Computed values

gaseous SiCl3(O2CH)⁻, doublet, anion of: trichloro(formato)silane / ωB97X-D3(BJ) / min ∠Cl-Si-O: 84 degrees / widest angle at silicon between Si–Cl and Si–O bonds: 108 degrees / angle between two Si–O bonds: 16 degrees
Pt_4 adsorbed on pristine β-Mo₂N(001), lowest-energy flat-lying configuration / GGA-PBEsol / shortest Pt-Pt bond length in the cluster: 2.69 Å / min. distance to a surface nitrogen atom: 2.11 Å / net Bader charge of the cluster: -2.21 e / net spin magnetization of the cluster by Hirshfeld partitioning: 0.0 μ_B / metal–support adhesion energy of the whole cluster, with the free cluster held in its adsorbed shape (positive if bound): 16.99 eV
gas-phase TaCl₄Br fragmenting into TaCl₃Br and atomic chlorine / r2SCAN-D4//ωB97X-D3(BJ) (remark: not checked against measurements) / bond cleavage energy at 0 K: 3.75 eV
C14 Cu₂Cd / RPBE (remark: not checked against measurements) / ballistic conductance per unit area across the (0001) plane: 0.704 ×10¹⁵ S/m² / ballistic conductance per unit area across the (101̄0) plane: 0.778 ×10¹⁵ S/m² / ballistic conductance per unit area across the (112̄0) plane: 0.804 ×10¹⁵ S/m² / ballistic conductance per unit area across the (101̄1) plane: 0.772 ×10¹⁵ S/m² / mean ballistic G/A, averaged over all planes: 0.771 ×10¹⁵ S/m²
CH₃Br(a) → CH₃(a) + Br(a) on the Mo(321) facet / harmonic transition-state theory on optB88-vdW//rev-vdW-DF2 (remark: the same calculation in rev-vdW-DF2 missed its lab check on barriers) / log10 of the forward rate constant in s⁻¹ at 200 °C: 12.1 / log10 of the forward rate constant in s⁻¹ at 300 °C: 12.2 / log10 of the forward rate constant in s⁻¹ at 400 °C: 12.3 / base-10 logarithm of the per-site reverse rate constant in s⁻¹ at 300 °C and unit coverages: -10.8 / log10 γ at 300 °C, γ = reaction probability per gas-surface collision: 0.0
CH₃N(a) → CH₃(a) + N(a) on the W(110) facet / harmonic transition-state theory on rev-vdW-DF2 (remark: this method missed its lab check on barriers) / log10 of the forward rate constant in s⁻¹ at 200 °C: -2.7 / log10 of the forward rate constant in s⁻¹ at 300 °C: 0.1 / log10 of the forward rate constant in s⁻¹ at 400 °C: 2.1 / base-10 logarithm of the per-site reverse rate constant in s⁻¹ at 300 °C and unit coverages: -5.1
[Ta(C₂H₄NO₂)(OH)₄](aq), distorted octahedral, singlet, ligand bound by 1 O on N and 1 carbonyl O, protonated at amide N; ligand, in any protonation state: acetohydroxamate / B3LYP-D4/C-PCM with no outer waters / bond length from Ta to the ligand's O on N: 2.127 Å / bond length from Ta to the ligand's carbonyl O: 2.151 Å / min. bond length (Ta-OH): 1.911 Å / largest Ta–O(hydroxido) bond distance: 1.965 Å
bare Ru(0001), reaction Ru(EtCp)2 → C14H17Ru* + H* (by C-H scission; Ru(EtCp)2 = bis(ethylcyclopentadienyl)ruthenium) at a full inhibitor layer of 1,3-dimethylimidazol-2-ylidene (bound by IMe → C5H7N2* + ½ H2; 3.8 per nm²), 1.57 nm² cell / r2SCAN+rVV10 (remark: not checked against measurements) / E(adsorbed products) − E(separated reactants): 1.84 eV